First-principles data

crystal & system & functional & remark & transition level above valence band of amorphous ZrO2 (+2/0) [eV] \\
\hline
V_O near the a-ZrO2/a-Al2O3 interface & depth in a-ZrO2 = 5.4 Å, relative to interface 1 & HSE06 hybrid DFT & one site in one model; the glass itself may hold the carrier; a lower structure may be missing; this method missed its lab check & 4.11 \\